First-principles data

When monoclinic Ho2Cr2C3 (C2/m, No. 12) is calculated with r²SCAN, the first-neighbor distance r(Cr–C) is 1.88 angstrom and the first-neighbor distance r(Ho–C) is 2.44 angstrom.

When tetragonal Sc4Pd5Ag (P4/mmm, No. 123) is calculated with r²SCAN, the first-neighbor distance r(Sc–Pd) is 2.75 angstrom and the first-neighbor distance r(Pd–Ag) is 2.82 angstrom.

We ran r²SCAN on tetragonal Sc3AuAl2 (P4/mmm, No. 123) and found that its first-neighbor distance r(Sc–Al) is 2.92 angstrom and its first-neighbor distance r(Sc–Au) is 2.92 angstrom.

We ran r2SCAN+rVV10 on monoclinic RbHI (C2/m, No. 12) and found that its NN H–H separation is 0.75 angstrom, its first-neighbor distance r(Rb–H) is 3.05 angstrom and its first-neighbor distance r(H–I) is 3.09 angstrom.

We ran r2SCAN+rVV10 on monoclinic Ba2PbPaS6 (P21/c, No. 14) and found that its first-neighbor distance r(Pa–S) is 2.61 angstrom, its first-neighbor distance r(Pb–S) is 2.76 angstrom and its first-neighbor distance r(Ba–S) is 3.14 angstrom.

We ran r2SCAN+rVV10 on orthorhombic Tl2GaCl3 (Immm, No. 71) and found that its first-neighbor distance r(Ga–Cl) is 2.98 angstrom and its first-neighbor distance r(Tl–Cl) is 3.14 angstrom.

When orthorhombic K6GaP5 (Pmmn, No. 59) is calculated with r2SCAN+rVV10, the NN P–P separation is 2.22 angstrom, the first-neighbor distance r(Ga–P) is 2.25 angstrom, the first-neighbor distance r(K–P) is 3.14 angstrom and the NN K–K separation is 3.35 angstrom.

We ran r2SCAN+rVV10 on triclinic C9H11Cl3N2O5 (P-1, No. 2) and found that its first-neighbor distance r(H–O) is 0.97 angstrom, its first-neighbor distance r(H–N) is 1.04 angstrom, its first-neighbor distance r(C–H) is 1.08 angstrom, its first-neighbor distance r(O–N) is 1.23 angstrom, its first-neighbor distance r(C–O) is 1.24 angstrom and its NN C–C separation is 1.38 angstrom.

We ran r2SCAN+rVV10 on monoclinic Ba6As3Se (P21/c, No. 14) and found that its first-neighbor distance r(Ba–As) is 3.15 angstrom and its first-neighbor distance r(Ba–Se) is 3.17 angstrom.

We ran r²SCAN on monoclinic Cr2Ni6Pd (C2/m, No. 12) and found that its NN Ni–Ni separation is 2.43 angstrom, its first-neighbor distance r(Cr–Ni) is 2.46 angstrom and its first-neighbor distance r(Ni–Pd) is 2.55 angstrom.

When monoclinic Ba6PtZn2 (P21/c, No. 14) is calculated with r²SCAN, the first-neighbor distance r(Ba–Pt) is 3.07 angstrom and the first-neighbor distance r(Ba–Zn) is 3.44 angstrom.

When tetragonal TiCrPd6 (P4/mmm, No. 123) is calculated with r²SCAN, the NN Pd–Pd separation is 2.73 angstrom, the first-neighbor distance r(Ti–Pd) is 2.73 angstrom and the first-neighbor distance r(Cr–Pd) is 2.75 angstrom.

We ran r2SCAN+U on orthorhombic CsUF5 (Imma, No. 74) and found that its first-neighbor distance r(U–F) is 2.13 angstrom and its first-neighbor distance r(Cs–F) is 3.01 angstrom.

We ran r²SCAN on Mn5Pd6Sb (P2/m) and found that its first-neighbor distance r(Mn–Pd) is 2.70 angstrom and its first-neighbor distance r(Pd–Sb) is 2.77 angstrom.

We ran r2SCAN+U+rVV10 on orthorhombic Ag3CrCl8 (C222, No. 21) and found that its first-neighbor distance r(Cr–Cl) is 2.35 angstrom and its first-neighbor distance r(Ag–Cl) is 2.46 angstrom.

When triclinic C9H13Cl2CoNS2 (P-1, No. 2) is calculated with r2SCAN+rVV10, the first-neighbor distance r(H–C) is 1.08 angstrom, the first-neighbor distance r(N–C) is 1.34 angstrom, the first-neighbor distance r(C–S) is 1.80 angstrom, the first-neighbor distance r(N–Co) is 2.11 angstrom and the first-neighbor distance r(Co–Cl) is 2.36 angstrom.

We ran r2SCAN+rVV10 on orthorhombic CsNpSeF2 (Cmcm, No. 63) and found that its first-neighbor distance r(Np–F) is 2.22 angstrom, its first-neighbor distance r(Np–Se) is 2.98 angstrom and its first-neighbor distance r(Cs–F) is 2.99 angstrom.

We ran r²SCAN on CaPd2Ga3 (P6/mmm) and found that its first-neighbor distance r(Pd–Ga) is 2.57 angstrom and its first-neighbor distance r(Ca–Pd) is 2.97 angstrom.

When monoclinic Sc8Hf2Zr (C2/m, No. 12) is calculated with r²SCAN, the NN Sc–Sc separation is 3.10 angstrom, the first-neighbor distance r(Sc–Hf) is 3.16 angstrom and the first-neighbor distance r(Sc–Zr) is 3.18 angstrom.

We ran r²SCAN on orthorhombic Bi4Cu4S9 (Pnma, No. 62) and found that its NN S–S separation is 2.14 angstrom, its first-neighbor distance r(Cu–S) is 2.22 angstrom and its first-neighbor distance r(Bi–S) is 2.58 angstrom.

We ran r2SCAN+U on rhombohedral Ba3Cr(BO3)3 (R-3, No. 148) and found that its first-neighbor distance r(B–O) is 1.37 angstrom, its first-neighbor distance r(Cr–O) is 2.00 angstrom and its first-neighbor distance r(Ba–O) is 2.71 angstrom.

We ran r²SCAN on Nb2RuB2 (Immm) and found that its NN B–B separation is 1.79 angstrom, its first-neighbor distance r(Ru–B) is 2.23 angstrom and its first-neighbor distance r(Nb–B) is 2.42 angstrom.

We ran r2SCAN+rVV10 on monoclinic CsBiP2S6 (P21, No. 4) and found that its first-neighbor distance r(P–S) is 1.97 angstrom, its first-neighbor distance r(Bi–S) is 2.76 angstrom and its first-neighbor distance r(Cs–S) is 3.39 angstrom.

When tetragonal Ba2Cu2AmNbO8 (P4/mmm, No. 123) is calculated with r²SCAN, the first-neighbor distance r(Nb–O) is 1.96 angstrom, the first-neighbor distance r(Cu–O) is 1.98 angstrom, the first-neighbor distance r(Am–O) is 2.46 angstrom and the first-neighbor distance r(Ba–O) is 2.82 angstrom.

When tetragonal PaCl4F (I4/m, No. 87) is calculated with r2SCAN+rVV10, the first-neighbor distance r(Pa–F) is 2.26 angstrom and the first-neighbor distance r(Pa–Cl) is 2.50 angstrom.

When monoclinic Li2FeF5 (C2/c, No. 15) is calculated with r2SCAN+U, the first-neighbor distance r(Li–F) is 1.87 angstrom and the first-neighbor distance r(Fe–F) is 1.91 angstrom.

We ran r²SCAN on cubic Ga3Sn (Fm-3m, No. 225) and found that its NN Ga–Ga separation is 3.00 angstrom and its first-neighbor distance r(Ga–Sn) is 3.00 angstrom.

When hexagonal Sc3Hf3FeAs2 (P-62m, No. 189) is calculated with r²SCAN, the first-neighbor distance r(Hf–Fe) is 2.59 angstrom, the first-neighbor distance r(Hf–As) is 2.85 angstrom and the first-neighbor distance r(Sc–As) is 2.92 angstrom.

When Y3RhIr2Zn2Sn (Amm2) is calculated with r²SCAN, the first-neighbor distance r(Rh–Sn) is 2.64 angstrom, the first-neighbor distance r(Rh–Zn) is 2.68 angstrom, the first-neighbor distance r(Ir–Zn) is 2.74 angstrom, the first-neighbor distance r(Y–Rh) is 2.87 angstrom and the first-neighbor distance r(Y–Ir) is 2.91 angstrom.

We ran r²SCAN on La3Rh2In4 (P-6) and found that its first-neighbor distance r(Rh–In) is 2.81 angstrom, its first-neighbor distance r(La–Rh) is 3.01 angstrom and its NN In–In separation is 3.08 angstrom.

When AgAl5 (P-3m1) is calculated with r²SCAN, the NN Al–Al separation is 2.80 angstrom and the first-neighbor distance r(Ag–Al) is 2.81 angstrom.

When EuOsRhB2 (F222) is calculated with r²SCAN, the first-neighbor distance r(Os–B) is 2.05 angstrom, the first-neighbor distance r(Rh–B) is 2.11 angstrom and the first-neighbor distance r(Eu–B) is 2.89 angstrom.